First-principles data

With detailed balance with unit sticking on r2SCAN+rVV10//rev-vdW-DF2, we obtain for CH2CCHCCH adsorbed on Si-terminated PtSi(011) (axes b < a < c) (remark: the same calculation in rev-vdW-DF2 missed its lab check on binding energies) a log10 of the desorption rate constant in s⁻¹ at 200 °C of -20.6, a log10 of the desorption rate constant in s⁻¹ at 300 °C of -13.8 and a log10 of the desorption rate constant in s⁻¹ at 400 °C of -9.0.

With detailed balance with unit sticking on optB88-vdW//rev-vdW-DF2, we obtain for Ni(iPr-dad)2 adsorbed on Ni/Si-terminated NiSi(111) (iPr-dad: 1,4-diisopropyl-1,4-diazabutadiene) (remark: the same calculation in rev-vdW-DF2 missed its lab check on binding energies) a log10 of the desorption rate constant in s⁻¹ at 200 °C of -0.7, a log10 of the desorption rate constant in s⁻¹ at 300 °C of 3.0 and a log10 of the desorption rate constant in s⁻¹ at 400 °C of 5.5.

Calculations on SiH4 on Si-terminated tetragonal WSi2(112) with detailed balance with unit sticking on optB88-vdW//rev-vdW-DF2 (remark: the same calculation in rev-vdW-DF2 missed its lab check on binding energies) yield a log10 of the desorption rate constant in s⁻¹ at 200 °C of 11.0, a log10 of the desorption rate constant in s⁻¹ at 300 °C of 11.3 and a log10 of the desorption rate constant in s⁻¹ at 400 °C of 11.5.

With detailed balance with unit sticking on r2SCAN+rVV10//rev-vdW-DF2, we obtain for atomic Cl adsorbed on Al-terminated Al3Ta(110) (remark: the same calculation in rev-vdW-DF2 missed its lab check on binding energies) a log10 of the desorption rate constant in s⁻¹ at 200 °C of -27.2, a log10 of the desorption rate constant in s⁻¹ at 300 °C of -20.0 and a log10 of the desorption rate constant in s⁻¹ at 400 °C of -15.0.